- TaTiCN (P4/mmm), neutral point defect C_N, supercell size: 32 atoms, reference: pure elements: PET-OMat-S (machine-learned potential) formation enthalpy 0.8 eV
- Ba4Pd8P3NSb4 (I4mm): PET-OMat-S (machine-learned potential) (remark: doubtful: it relaxed to a cell whose proportions differ from the given one's by over 8%) volume per atom 23 Å³/atom
- ordered Si0.5Sn0.5 (F-43m): r²SCAN polycrystalline longitudinal sound velocity 5.189 km s⁻¹, aggregate shear-wave velocity VS 3.059 km s⁻¹, θD from the mean sound velocity 334.8 K
- Na3Ag3O2I2 (P-4m2), neutral point defect V_Ag (10-fold site), supercell size: 30 atoms, reference: pure elements: PBEsol formation enthalpy 0.7 eV
- cubic perovskite yttrium monoaluminate (Pm-3m): HSE06 theoretical electronic band gap 4.4 eV
- thallium bismuth disulfide (R-3m), (11-20)-oriented surface, 6.1 Å thick film: rSCAN work function 4.3 eV
- SrWO4 (I41/amd), V substituting for W, 25% V: r2SCAN+rVV10 net spin magnetisation per cell 1 μ_B, maximum site-projected spin moment 0.230 μ_B
- VFeB2 (Amm2), point defect Pt_Fe, 1 out of 7: SevenNet-l3i5 (machine-learned potential) substitution energy E_sub 1.6 eV
- HfZrC2 (P4/mmm), neutral Hf vacancy, 32-atom cell, from the pure elements: PET-MAD-S 1.6 (machine-learned potential) formation enthalpy 9.2 eV
- In2GaAs2Sb (Imm2): HSE06+D3(BJ) theoretical lowest direct bandgap 0.497 eV
- WAsBr (P63mc): LDA (remark: doubtful: it includes the strain energy of another functional's geometry) formation energy from the elements -0.2 eV atom⁻¹
- CoNiSi4 (P4/mmm), neutral point defect Ni_Si, supercell size: 24 atoms, reference: pure elements: MACE-MPA-0 (machine-learned potential) formation enthalpy 0.3 eV
- LaSnPb2 (P4/mmm): r²SCAN DOS within ~0.4 eV of EF 0.571 states/eV per atom
- chalcopyrite MgSnAs2 (I-42d), (110)-oriented surface, 6.5 Å thick film: HSE06@PBE theoretical electronic band gap 1.0 eV
- ordered Cd0.75Hg0.25Se0.125S0.125Te0.75 (R3m): LDA alloy formation enthalpy from the R3m parent compounds Cd3HgSeTe3 and Cd3HgSTe3 0.752 meV atom⁻¹
- MoN (P63/mmc), neutral N vacancy, 32-atom cell, N-rich: RPBE (remark: doubtful: it includes the strain energy of another functional's geometry) formation enthalpy 1.3 eV
- Ga5AlN6 (P31m), (10-10)-oriented surface, 14.4 Å thick film: r²SCAN E_vac − E_CBM 3.8 eV
- Ge3Si11 (Cm), neutral point defect V_Ge (site 2 of 3), periodic cell with 56 atoms: GFN1-xTB (tight binding) theoretical highest occupied to lowest unoccupied eigenvalue gap 0.000 eV
- ordered Sn0.5Ge0.5 (P3m1): PBEsol volume per atom 29 Å³/atom
- indium monoarsenide (Pa-3), (001)-oriented surface, 7.4 Å thick film: r²SCAN (remark: doubtful: the cells may differ in a second way, such as a distortion that only some of them made, so their differences needn't come from the stated change) mean distance to the closest neighbouring atom 2.618 Å, extent of the slab's atomic coordinates along the surface normal 6.783 Å, shortest interatomic distance 2.605 Å
- CoPdGeSi (P21), (001) surface, 9.4 Å film: PBEsol work function 4.7 eV
- Sr2HfSnO6 (I4/m), (100)-oriented surface, 5.8 Å thick film: PBE VBM depth below vacuum 5.4 eV
- CrSn2 (P6222), (0001) surface, 9.9 Å film: PET-OMat-S (machine-learned potential) γ_surf 0.3 J/m2
- zinc metasilicate (C2/m), (100)-oriented surface, 11.8 Å thick film: MACE-MPA-0 (machine-learned potential) γ_surf 1.5 J/m2